crystal; space group; theory; spin-orbit-induced spin splitting in the valence band [meV]; α (VB spin splitting) [eV Å]; spin splitting Δ_CB [meV]
Br6 Ge1 Hg1 Na2; No. 146; r²SCAN+SOC; 9; 0.05; 6